Calculated properties

Within PBE0-D3(BJ), the gas-phase reaction RhO2 → Rh + O2 (remark: the same calculation in ωB97M-V missed its lab check on main-group barriers) is found to have an activation enthalpy at 298 K (one step) of 287.6 kJ/mol and a transition-state entropy relative to reactants at 298 K and 1 bar, one step of 8 J/(mol K).
Within PBE0-D3(BJ), the gas-phase reaction SiH3(NSi2H6) + H2O → SiH2(NSi2H6)(OH) + H2 (NSi2H6: disilylamido) (remark: not checked against measurements; the barrier from the reactants' complex may be much higher) is found to have an enthalpy of activation, ΔH‡, at T = 298 K for a single step, with separated reactants as the zero of enthalpy of 117.8 kJ/mol and a ΔS‡ (298 K, 1 bar), one step, relative to separated reactants of -154 J/(mol K).
the exchange reaction WCl$_{6}$(g) + Al(CH$_{3}$)$_{3}$(g) → W(CH$_{3}$)Cl$_{5}$(g) + Al(CH$_{3}$)$_{2}$Cl(g) was studied in PBE0-D3(BJ)//ωB97X-D3(BJ) (remark: not checked against measurements), where its enthalpy of activation at 298 K (singlet pathway, from separated reactants) equals 55.0 kJ/mol.
the gas-phase reaction WCl5 + Si(OH)2(OSiH3)2 → W(OSi(OH)(OSiH3)2)Cl4 + HCl (second reactant: a molecular model of a geminal silanol; surface modeled: silica) was studied in ωB97M-V//ωB97X-D3(BJ) (remark: not checked against measurements; strong spin-orbit coupling is left out), where its activation enthalpy at 298 K relative to the separated reactants on the doublet surface equals -20.2 kJ/mol.
Within CCSD(T)//PBE0-D3(BJ), the gas-phase reaction Bi(vinyl)3 → BiH(vinyl)2 + C2H2 (remark: not checked against measurements; a lower saddle may have been missed) is found to have an enthalpy of activation at 298 K (one step) of 266.4 kJ/mol.
Within ωB97M(2)//PBE0-D3(BJ), the gas-phase reaction Zn(OiPr)2 + H2S → Zn(OiPr)(SH) + iPrOH (remark: not checked against measurements; the reactants first form a complex; the barrier from the reactants' complex may be much higher) is found to have an enthalpy of activation, ΔH‡, at T = 298 K for a single step, with separated reactants as the zero of enthalpy of -13.3 kJ/mol.
the gas-phase reaction AlMe2Cl + H2O → AlMeCl(OH) + CH4 was studied in ωB97M(2)//PBE0-D3(BJ) (remark: not checked against measurements; the reactants first form a complex; the barrier from the reactants' complex may be much higher), where its enthalpy of activation, ΔH‡, at T = 298 K for a single step, with separated reactants as the zero of enthalpy equals -8.0 kJ/mol.
the gas-phase reaction ZrCl3(OtBu) → ZrCl3(OH) + Me2C=CH2 was studied in CCSD(T)//PBE0-D3(BJ) (remark: not checked against measurements), where its enthalpy of activation at 298 K (one step) equals 204.3 kJ/mol.
Within ωB97M-V//ωB97X-D3(BJ), the gas-phase protolysis RhCl3 + HCOOH → Rh(HCOO)Cl2 + HCl (remark: this method missed its lab check on activation energies; the saddle lies below the separated products; a ground state's spin is unsure) is found to have an enthalpy of activation at 298 K (singlet pathway, from separated reactants) of -24.7 kJ/mol.
the addition reaction MoOF$_{4}$ + NH$_{3}$ → Mo(NH$_{2}$)(OH)F$_{4}$ in the gas phase was studied in CCSD(T)//ωB97X-D3(BJ) (ωB97X-V for some structures) (remark: not checked against measurements; its basis overbinds saddles with such heavy atoms, so the barrier is probably too low), where its enthalpy of activation at 298 K (singlet pathway, from separated reactants) equals 154.5 kJ/mol.
Within PBE0-D3(BJ)//ωB97X-D3(BJ), the gas-phase silylation VOCl3 + SiH4 → VO(SiH3)Cl2 + HCl (remark: not checked against measurements) is found to have an enthalpy of activation at 298 K (singlet pathway, from separated reactants) of 139.2 kJ/mol.
the gas-phase reaction Mo(OEt)6 + H2O → Mo(OH)(OEt)5 + EtOH was studied in PBE0-D3(BJ) (remark: not checked against measurements; the barrier from the reactants' complex may be much higher), where its enthalpy of activation, ΔH‡, at T = 298 K for a single step, with separated reactants as the zero of enthalpy equals 60.8 kJ/mol and its ΔS‡ (298 K, 1 bar), one step, relative to separated reactants equals -174 J/(mol K).
Within PBE0-D3(BJ), the gas-phase reaction SiMe3(NMe2) + NH3 → SiMe3(NH2) + HNMe2 (remark: not checked against measurements; the barrier from the reactants' complex may be much higher) is found to have an enthalpy of activation, ΔH‡, at T = 298 K for a single step, with separated reactants as the zero of enthalpy of 122.9 kJ/mol and a ΔS‡ (298 K, 1 bar), one step, relative to separated reactants of -169 J/(mol K).
Within r2SCAN-D4//ωB97X-D3(BJ), the homogeneous gas-phase protolytic reaction between SiH$_{3}$N(CH$_{3}$)$_{2}$ and HCl producing SiH$_{3}$Cl and HN(CH$_{3}$)$_{2}$ (remark: the same calculation in ωB97M-V missed its lab check on activation energies) is found to have an enthalpy of activation at 298 K (singlet pathway, from separated reactants) of -33.9 kJ/mol.
the gas-phase reaction Ti(vinyl)(OMe)3 → TiH(OMe)3 + C2H2 was studied in r2SCAN-D4//PBE0-D3(BJ) (remark: not checked against measurements), where its enthalpy of activation at 298 K (one step) equals 203.6 kJ/mol.
Within PBE0-D3(BJ)//ωB97X-D3(BJ), the insertion channel of the gas-phase SiCl$_{2}$ + SiHCl$_{3}$ reaction leading to SiHCl$_{2}$SiCl$_{3}$ (remark: the same calculation in ωB97M-V missed its lab check on activation energies) is found to have an enthalpy of activation at 298 K (singlet pathway, from separated reactants) of 28.1 kJ/mol.
Within ωB97M-V//ωB97X-D3(BJ), the gas-phase silylation SiCl4 + Si2H6 → SiH3SiCl3 + SiH3Cl (remark: not checked against measurements) is found to have an enthalpy of activation at 298 K (singlet pathway, from separated reactants) of 260.0 kJ/mol.
the gas-phase reaction AlH3(NEtMe2) + HF → AlH2F(NEtMe2) + H2 was studied in ωB97M(2)//PBE0-D3(BJ) (remark: not checked against measurements; the reactants first form a complex; the barrier from the reactants' complex may be much higher), where its enthalpy of activation, ΔH‡, at T = 298 K for a single step, with separated reactants as the zero of enthalpy equals 2.0 kJ/mol.
Within PBE0-D3(BJ), the gas-phase reaction SiHMe3 + HF → SiHMe2F + CH4 (remark: not checked against measurements; the barrier from the reactants' complex may be much higher) is found to have an enthalpy of activation, ΔH‡, at T = 298 K for a single step, with separated reactants as the zero of enthalpy of 139.7 kJ/mol and a ΔS‡ (298 K, 1 bar), one step, relative to separated reactants of -136 J/(mol K).
the gas-phase reaction SiH(NMe2)3 → SiH2(NMe2)2 + MeN=CH2 was studied in ωB97M-V//PBE0-D3(BJ) (remark: not checked against measurements), where its enthalpy of activation at 298 K (one step) equals 312.9 kJ/mol, its single-step Gibbs free energy barrier at 298 K and 1 bar equals 314 kJ/mol, its single-step Gibbs free energy barrier at 500 K and 1 bar equals 315 kJ/mol and its single-step Gibbs free energy barrier at 700 K and 1 bar equals 317 kJ/mol.
Within r2SCAN-D4//ωB97X-D3(BJ), the protolytic ligand substitution of Al(CH$_{3}$)$_{3}$(g) with (CH$_{3}$)$_{3}$CNH$_{2}$(g) that produces Al((CH$_{3}$)$_{3}$CNH)(CH$_{3}$)$_{2}$(g) and releases CH$_{4}$(g) (remark: the same calculation in ωB97M-V missed its lab check on activation energies) is found to have an enthalpy of activation at 298 K (singlet pathway, from separated reactants) of -5.7 kJ/mol.
the gas-phase reaction AlEt2Cl + H2O → AlEt2(OH) + HCl was studied in PBE0-D3(BJ)//ωB97M-V (remark: not checked against measurements; the saddle lies below the separated products; the reactants first form a complex; the barrier from the reactants' complex may be much higher), where its enthalpy of activation, ΔH‡, at T = 298 K for a single step, with separated reactants as the zero of enthalpy equals -3.3 kJ/mol.
the gas-phase reaction Al(CH3)3 + SiF(OH)(OSiH3)2 → Al(OSiF(OSiH3)2)(CH3)2 + CH4 (second reactant: a molecular model of a silanol beside a fluoride; surface modeled: silica) was studied in ωB97M-V//ωB97X-D3(BJ) (remark: not checked against measurements), where its enthalpy of activation at 298 K (singlet pathway, from separated reactants) equals -28.4 kJ/mol.
the gas-phase reaction Al(OiPr)3 → AlH(OiPr)2 + Me2CO was studied in r2SCAN-D4//PBE0-D3(BJ) (remark: not checked against measurements; the saddle lies below the separated products), where its enthalpy of activation at 298 K (one step) equals 129.9 kJ/mol.
Within PBE0-D3(BJ)//ωB97X-D3(BJ), the abstraction TaBr$_{5}$(g) + H(g) → TaBr$_{4}$(g) + HBr(g) (remark: the same calculation in ωB97M-V missed its lab check on activation energies; strong spin-orbit coupling is left out) is found to have an activation enthalpy at 298 K relative to the separated reactants on the doublet surface of -2.2 kJ/mol.
Within ωB97M-V//PBE0-D3(BJ), the gas-phase reaction SiMe3(OMe) + H2O → SiMe3(OH) + MeOH (remark: not checked against measurements; the barrier from the reactants' complex may be much higher) is found to have an enthalpy of activation, ΔH‡, at T = 298 K for a single step, with separated reactants as the zero of enthalpy of 120.3 kJ/mol, a Δ‡G (one step, 298 K, 1 bar, from separated reactants) of 168 kJ/mol, a Δ‡G (one step, 500 K, 1 bar, from separated reactants) of 201 kJ/mol and a Δ‡G (one step, 700 K, 1 bar, from separated reactants) of 234 kJ/mol.
Within CCSD(T)//PBE0-D3(BJ), the gas-phase reaction CoCp(CO)2 + H2O → Co(OH)(CO)2 + CpH (remark: not checked against measurements; the saddle lies below the separated products; a large T1 diagnostic; the products need a change of spin; the barrier from the reactants' complex may be much higher) is found to have an enthalpy of activation, ΔH‡, at T = 298 K for a single step, with separated reactants as the zero of enthalpy of 179.3 kJ/mol.
Within PW6B95-D3(BJ)//ωB97X-D3(BJ) (ωB97X-V for some structures), the gas-phase protolysis Ru(C2H5)Cp(CO)2 + HCl → Ru(C2H5)Cl(CO)2 + CpH (remark: the same calculation in ωB97M-V missed its lab check on activation energies; part of the path wasn't followed, so the barrier may be higher; a lower saddle may exist) is found to have an enthalpy of activation at 298 K (singlet pathway, from separated reactants) of 119.5 kJ/mol.
the gas-phase reaction SnF4 + H2O → SnF3(OH) + HF was studied in r2SCAN-D4//PBE0-D3(BJ) (remark: not checked against measurements; the saddle lies below the separated products; the reactants first form a complex; the barrier from the reactants' complex may be much higher), where its enthalpy of activation, ΔH‡, at T = 298 K for a single step, with separated reactants as the zero of enthalpy equals -18.1 kJ/mol.
the gas-phase reaction AlMe2(OEt) → AlMe2(OH) + C2H4 was studied in ωB97M(2)//PBE0-D3(BJ) (remark: not checked against measurements), where its enthalpy of activation at 298 K (one step) equals 268.8 kJ/mol.
the gas-phase reaction SiMeCl3 + NH3 → SiCl3(NH2) + CH4 was studied in CCSD(T)//PBE0-D3(BJ) (remark: not checked against measurements; the barrier from the reactants' complex may be much higher), where its enthalpy of activation, ΔH‡, at T = 298 K for a single step, with separated reactants as the zero of enthalpy equals 213.3 kJ/mol.
Within PW6B95-D3(BJ)//ωB97X-D3(BJ), the gas-phase abstraction Ru(PhEt)(chd) + OH → Ru(cyclo[CH2CHCHCHCHCH])(PhEt) + H2O (PhEt: ethylbenzene, chd: 1,3-cyclohexadiene) (remark: the same calculation in ωB97M-V missed its lab check on activation energies; part of the path wasn't followed, so the barrier may be higher) is found to have an activation enthalpy at 298 K relative to the separated reactants on the doublet surface of -63.6 kJ/mol.